First-principles data

1. DyFe4Al8 (I4/mmm): r2SCAN volume per atom 14.6 Å³ per atom